HSE06 on r2SCAN geometries gives an In atom (bonded to 6 O at 2.11 to 2.28 Å) in amorphous In-Ga oxide (In:Ga = 3:1) (defect-free, quenched sample 5) (remark: such values missed their lab check, which had only other elements; a learned potential made the glass; the sign means little, as η is near 1) a ¹¹⁵In nuclear quadrupole coupling constant (C_Q) of -189 MHz.

LAK on r2SCAN geometries gives an In atom (bonded to 4 O; 3.36 Å from the defect) at an O vacancy holding one H (charge +1; as H on metal; the missing O was bonded to 2 In and 2 Zn; nearest metals Zn at 1.7 Å, Zn at 1.8 Å, In at 2.5 Å, In at 2.7 Å and Zn at 3.6 Å) in amorphous In-Ga-Zn oxide (In:Ga:Zn = 3:1:1) (remark: such values missed their lab check, which had only other elements; a learned potential made the glass) a ¹¹⁵In nuclear quadrupole coupling constant (C_Q) of -135 MHz.

r2SCAN meta-GGA predicts that an In atom (bonded to 6 O; 2.67 Å from the defect) at two interstitial H from a split H2 (charge 0; as one H on metal and a hydroxyl; the metals nearest to either H are In at 1.8 Å, In at 2.6 Å, In at 2.6 Å, In at 2.6 Å and In at 2.7 Å) in a-InGaZnO (In:Ga:Zn = 4:1:1) (remark: such values missed their lab check, which had only other elements; a learned potential made the glass) has a ¹¹⁵In nuclear quadrupole coupling constant (C_Q) of -165 MHz and an EFG asymmetry parameter η of 0.71.

LAK on r2SCAN geometries predicts that an In atom (with a share of the trapped electrons; neighbours O at 2.16, 2.17, 2.21, 2.22 and 2.28 Å; nearest metal In at 2.92 Å; 4.47 Å from the defect) at interstitial H (charge -1; as a hydroxyl; nearest metals Ga at 2.3 Å, Ga at 2.5 Å, In at 2.6 Å, In at 3.1 Å and In at 3.2 Å) in a-InGaZnO (In:Ga:Zn = 3:2:1) (remark: such values missed their lab check, which had only other elements; a learned potential made the glass; metals trap two of the electrons, and in HSE06 such forms are almost never as stable as charge +1; includes a lasting rearrangement of the glass) has a ¹¹⁵In nuclear quadrupole coupling constant (C_Q) of -103 MHz and an EFG asymmetry parameter η of 0.60.

HSE06 on r2SCAN geometries gives an In atom (bonded to 6 O at 2.07 to 2.30 Å) in amorphous In-Ga-Zn oxide (In:Ga:Zn = 2:1:2) (defect-free, quenched sample 7) (remark: such values missed their lab check, which had only other elements; a learned potential made the glass) a ¹¹⁵In nuclear quadrupole coupling constant (C_Q) of -142 MHz.

r2SCAN meta-GGA predicts that an In atom (bonded to 6 O; 3.74 Å from the defect) at an O vacancy holding one H (charge -1; as H on metal; the missing O was bonded to 4 In; nearest metals In at 1.5 Å, In at 2.1 Å, In at 2.2 Å, In at 2.5 Å and Zn at 3.7 Å) in amorphous In-Ga-Zn oxide (In:Ga:Zn = 5:1:6) (remark: such values missed their lab check, which had only other elements; a learned potential made the glass; it may ionize in a larger cell; metals trap two of the electrons, and in HSE06 such forms are almost never as stable as charge +1) has a ¹¹⁵In nuclear quadrupole coupling constant (C_Q) of 258 MHz and an EFG asymmetry parameter η of 0.69.

HSE06 on r2SCAN geometries predicts that an In atom (bonded to 5 O at 2.07 to 2.22 Å) in amorphous In-Ga mixed oxide with a molar In-to-Ga ratio of 2:1 (defect-free, melt-quenched sample 3) (remark: such values missed their lab check, which had only other elements; a learned potential made the glass) has a ¹¹⁵In nuclear quadrupole coupling constant (C_Q) of -169 MHz.

LAK on r2SCAN geometries gives an In atom (neighbours O at 2.13, 2.19, 2.19, 2.22 and 2.23 Å; H at 1.97 Å; nearest metal Zn at 2.96 Å; 1.97 Å from the defect) at an O vacancy holding one H (charge +1; as H on metal; the missing O was bonded to 4 In; nearest metals In at 2.1 Å, In at 2.2 Å, In at 2.4 Å, In at 2.7 Å and Zn at 3.0 Å) in a-InGaZnO (In:Ga:Zn = 2:1:3) (remark: such values missed their lab check, which had only other elements; a learned potential made the glass) a ¹¹⁵In nuclear quadrupole coupling constant (C_Q) of 165 MHz and an EFG asymmetry parameter η of 0.43.

r2SCAN meta-GGA predicts that an In atom (bonded to 6 O at 2.12 to 2.35 Å) in amorphous In-Zn oxide (In:Zn = 2:1) (defect-free, quenched sample 5) (remark: such values missed their lab check, which had only other elements; a learned potential made the glass) has a ¹¹⁵In nuclear quadrupole coupling constant (C_Q) of 133 MHz and an EFG asymmetry parameter η of 0.86.

r2SCAN meta-GGA gives an In atom (with a share of the trapped electrons; neighbours O at 2.14, 2.20, 2.33, 2.37 and 2.43 Å; nearest metal Zn at 2.90 Å; 1.94 Å from the defect) at an O vacancy (charge 0; the missing O was bonded to 2 In and 2 Zn; nearest metals Zn at 1.7 Å, In at 1.9 Å, In at 2.3 Å, Zn at 2.3 Å and Zn at 2.9 Å) in amorphous In-Zn oxide (In:Zn = 1:5) (remark: such values missed their lab check, which had only other elements; a learned potential made the glass; it may ionize in a larger cell) a ¹¹⁵In nuclear quadrupole coupling constant (C_Q) of 121 MHz and an EFG asymmetry parameter η of 0.35.

r2SCAN meta-GGA predicts that an In atom (neighbours O at 2.05, 2.09, 2.14, 2.18, 2.23 and 2.26 Å; nearest metal In at 3.06 Å; 2.78 Å from the defect) at interstitial H (charge +1; as a hydroxyl; nearest metals Zn at 2.5 Å, In at 2.7 Å, In at 2.8 Å, In at 2.8 Å and In at 3.4 Å) in a-InGaZnO (In:Ga:Zn = 10:1:1) (remark: such values missed their lab check, which had only other elements; a learned potential made the glass) has a ¹¹⁵In nuclear quadrupole coupling constant (C_Q) of 223 MHz and an EFG asymmetry parameter η of 0.44.

LAK on r2SCAN geometries gives an In atom (bonded to 5 O; to 6 O without the defect; 3.64 Å from the defect) at an O vacancy (charge 0; the missing O was bonded to 1 In and 2 Ga; nearest metals Ga at 1.7 Å, In at 1.8 Å, Ga at 2.4 Å, Ga at 3.4 Å and Ga at 3.4 Å) in amorphous In-Ga mixed oxide with a molar In-to-Ga ratio of 1:2 (remark: such values missed their lab check, which had only other elements; a learned potential made the glass; it may ionize in a larger cell) a ¹¹⁵In nuclear quadrupole coupling constant (C_Q) of 228 MHz.